DFT-r2SCAN run on GaBP2 [Cmmm] finished: compression modulus = 109 GPa
PET-OMat-S (machine-learned potential) run on Y3Li5 [Amm2] finished: compression modulus = 24 GPa
DFT-PBEsol run on Ga3In4N7 [I-4m2] finished: compression modulus = 155 GPa
PET-OMAD-S (machine-learned potential) run on Mo2W5C7 [P-6m2] finished: compression modulus = 355 GPa
DFT-PBEsol run on SrAg2GeSi [I4mm] finished: compression modulus = 78 GPa
PET-MAD-S 1.6 (machine-learned potential) run on Mg6Zr3Sc5 [Amm2] finished: compression modulus = 51 GPa
PET-OMat-S (machine-learned potential) run on AlInCu2Te4 [I-4] finished: compression modulus = 46 GPa
PET-MAD-S 1.6 (machine-learned potential) run on MgCa4Te5 [R-3m] finished: compression modulus = 42 GPa
DFT-PBEsol run on Ta3Nb4Mo [Im-3m] finished: compression modulus = 202 GPa
DFT-PBEsol run on TaY4N5 [I4] finished: compression modulus = 171 GPa
DFT-PBEsol run on NiPdNa2O4 [P2/m] finished: compression modulus = 119 GPa
DFT-PBEsol run on Al2NiRh [P4/mmm] finished: compression modulus = 189 GPa
DFT-PBEsol run on GaFe6 [R-3m] finished: compression modulus = 163 GPa
PET-OMat-S (machine-learned potential) run on Au3Pd4Ti4 [I4/mmm] finished: compression modulus = 153 GPa
SevenNet-0 (machine-learned potential) run on BaTiV2O8 [P-3m1] finished: compression modulus = 61 GPa
DFT-PBEsol run on AlZnPd2Sr [I-4m2] finished: compression modulus = 81 GPa